Calculated properties

At the r2SCAN level, a C-on-Si antisite in 4H-silicon carbide (4H polytype, charge 0, C3v symmetry, atom: the defect's C, with 4 C as neighbours) shows an ω_E (stiffest axis, all other atoms clamped) of 696 cm^-1, an Einstein wavenumber along the intermediate principal axis (all other atoms fixed) of 690 cm^-1 and an Einstein-oscillator wavenumber ν̃_E for one atom vibrating along its axis of smallest force constant in an otherwise rigid lattice of 685 cm^-1.